First-principles data

HSE predicts that HfZrInAl [P4mm] has a computed energy gap of 0.00 eV.